DFT results

We ran r2SCAN meta-GGA on a 2D sheet of Bi2PbSe4 and found that its ionization energy is 6.22 eV.
When Hf7N8Zr (P-6m2) (-1% equibiaxial strain in (10-10)) is calculated with DFT (PBEsol), the c is 21.33 Å, the ρ_calc is 13.43 g/cc, the ⟨dNN⟩ is 2.231 Å, the minimum first-shell distance around N is 2.224 Å, the longest N–X distance (X = first-shell neighbor) is 2.271 Å and the (10-10) out-of-plane strain is 0.541 %.